With HSE03+SOC, we obtain for the (100) surface of Pt4CuSn (C2/m) (8.8 Å film) a work function of 5.06 eV.
Calculations on PtCu2 (P-3m1) with EV93 yield a theoretical band gap of 0.00 eV.
With r2SCAN, we obtain for the (100) surface plane of EuPdGe3 (I4mm) (6.6 Å film) a surface energy of 0.82 J/m2.
With r2SCAN, we obtain for CsRbNa2Se2 (P4mm) a lattice constant a of 4.935 Å and a lattice constant c of 8.007 Å.